Task: estimate the r²SCAN result for fluorite TiO2 in #225 (remark: doubtful: it includes the strain energy of another functional's geometry).
Answer: energy relative to anatase 276.1 meV per atom

Q: What does BKS (force field) give for stishovite (SiO2)?
A: The energy relative to anatase is 39.58 meV per atom.

Q: What does GGA-PBEsol give for ceria (CeO2) in #225 (remark: doubtful: it includes the strain energy of another functional's geometry)?
A: The energy relative to anatase is -204.4 meV per atom.

Task: estimate the GGA-PBEsol result for rutile HfO2.
Answer: energy relative to anatase 17.26 meV per atom